Computed values

compound; system; method; remark; result
reaction IrCp(CO)2* → Ir(CO)2* + (Cp)* on Ir(111) precovered with 1.2 (Cp) per nm²; 1.61 nm² cell; harmonic transition-state theory on r2SCAN+rVV10//rev-vdW-DF2; "the same calculation in rev-vdW-DF2 missed its lab check on clean surfaces' barriers; may be too fast, as any rise to the separated fragments isn't counted"; log10(s_r) at 300 °C, with s_r the reactive sticking coefficient without blocking by the layer 0.0
reaction Ru(C2H5)Cp(CO)2* → Ru(cyclo[CCHCHCHCH])(C2H5)(CO)2* + H* on Ru(10-15) precovered with 8.9 O per nm²; 1.69 nm² cell; harmonic transition-state theory on rev-vdW-DF2; "this method missed its lab check on clean surfaces' barriers; the layer has a lower arrangement that the search missed; the layer rearranges into a higher form than its reference, and a lower one may exist; the search may have missed a lower arrangement of the layer; may be too fast, as any rise to the separated fragments isn't counted"; log10(s_r) at 300 °C, with s_r the reactive sticking coefficient without blocking by the layer 0.0
the reaction CH3CH(CH3)OH* → CH3C(CH3)OH* + H* on Mo(110) precovered with 1.1 PhMe per nm²; 1.75 nm² cell; harmonic transition-state theory on optB88-vdW//rev-vdW-DF2; "the same calculation in rev-vdW-DF2 missed its lab check on clean surfaces' barriers; any barrier to entering the layer is left out; may be too fast, as any rise to the separated fragments isn't counted"; log10(s_r) at 300 °C, with s_r the reactive sticking coefficient without blocking by the layer -3.0
loss of one Cl atom from adsorbed RhCl(PF3)2 to the Rh(111) surface, leaving Rh(PF3)2* and Cl*, at an aluminum precoverage of 11.4 atoms per nm²; 1.57 nm² cell; harmonic transition-state theory on optB88-vdW//rev-vdW-DF2; "the same calculation in rev-vdW-DF2 missed its lab check on clean surfaces' barriers; the surface itself rearranges; counts from the reactant's rearranged layer; the top may be too high, as its layer is in a higher form than the reactant's; the search may have missed a lower arrangement of the layer; may be too fast, as any rise to the separated fragments isn't counted"; log₁₀ of the surface reaction probability per collision from the gas phase at 300 °C 0.0
O loss from MoOCl4* to form MoCl4* and O* on the Si-terminated (112) facet of tetragonal-phase MoSi2 already carrying 16.9 Si adatoms per nm²; 1.24 nm² cell; harmonic transition-state theory on r2SCAN+rVV10//rev-vdW-DF2; "the same calculation in rev-vdW-DF2 missed its lab check on clean surfaces' barriers; the layer has a lower arrangement that the search missed; the surface itself rearranges; counts from the reactant's rearranged layer; only an estimate, as no saddle converged"; log₁₀ of the surface reaction probability per collision from the gas phase at 300 °C 0.0
reaction Ni(iPr-amd)2* → Ni(CH3CH(CH3)NC(CH3)NC(CH3)CH3)(iPr-amd)* + H* on Al/Ni-terminated NiAl(110) precovered with 0.6 iPr-amd per nm²; 1.64 nm² cell, iPr-amd: N,N'-diisopropylacetamidinate; harmonic transition-state theory on RPBE//rev-vdW-DF2; "any barrier to entering the layer is left out; may be too fast, as any rise to the separated fragments isn't counted"; log10(s_r) at 300 °C, with s_r the reactive sticking coefficient without blocking by the layer -39.2
the reaction Ni(dmap)2* → Ni(CH3N(CH3)CHCH(CH3)O)(dmap)* + H* on Ni/Si-terminated NiSi(111) precovered with 3.9 I per nm²; 1.54 nm² cell, dmap: 1-dimethylamino-2-propoxide; harmonic transition-state theory on r2SCAN+rVV10//rev-vdW-DF2; "the same calculation in rev-vdW-DF2 missed its lab check on clean surfaces' barriers; the barrier may be far too high, as the path may not begin at the reactant's lowest pose; the layer rearranges into a higher form than its reference, and a lower one may exist; any barrier to entering the layer is left out; may be too fast, as any rise to the separated fragments isn't counted"; log10(s_r) at 300 °C, with s_r the reactive sticking coefficient without blocking by the layer 0.0